Simulation summary

orthorhombic cadmium mercury sulfide Cd₄HgS₅ [Imm2]; PBEsol; E_form -0.54 eV per atom
Sc9Al3N2 [P-3m1], neutral Sc vacancy (13-fold site), 28-atom cell; HSE06; density of states within about 0.4 eV of the Fermi energy 0.549 states/eV per atom
hexagonal intermetallic Mg₃Y₃PdCu₂ [P6̄2m], (101̄0) surface plane, 12.8 Å thick film; v2-sregTM; density of states within about 0.2 eV of the Fermi energy 0.962 states/eV per atom
zirconium telluride ZrTe, neutral antisite zirconium on the tellurium sublattice in a sheet, 36-atom supercell, Zr-rich conditions; r2SCAN; energy of formation 1.57 eV